## rock-salt CaO
PBEsol results
mean electronic relative permittivity: 3.857
long-wavelength refractive index (mean over directions): 1.964
birefringence (extraordinary less ordinary index): 0.000
experimental value: electronic permittivity = 3.33 (rocksalt), refractive index = 1.837 (cubic, 293 K)

## matlockite-type BaFI (P4/nmm)
PBEsol results
mean electronic relative permittivity: 3.884
long-wavelength refractive index (mean over directions): 1.971
birefringence (extraordinary less ordinary index): -0.049

## HfSnO4 (Pmma)
PBEsol results
mean electronic relative permittivity: 3.038
long-wavelength refractive index (mean over directions): 1.743

## Zn6SSe5 (Cm)
PBE results
remark: doubtful
mean electronic relative permittivity: 7.139
long-wavelength refractive index (mean over directions): 2.672

## Sc2AlBiO6 (R3)
PBEsol results
mean electronic relative permittivity: 5.489
long-wavelength refractive index (mean over directions): 2.343
birefringence (extraordinary less ordinary index): -0.029

## LuInO3 (R-3)
PBEsol results
mean electronic relative permittivity: 4.540
long-wavelength refractive index (mean over directions): 2.131
birefringence (extraordinary less ordinary index): -0.069

## ordered Sc0.5In0.5N (I41/amd)
PBEsol results
mean electronic relative permittivity: 9.543

## A-type Y2O3
r2SCAN results
mean electronic relative permittivity: 4.112
long-wavelength refractive index (mean over directions): 2.028
birefringence (extraordinary less ordinary index): -0.050
experimental value: Y2O3 (Ia-3): electronic permittivity = 3.7 (from n squared), refractive index = 1.87 (at 5000 nm)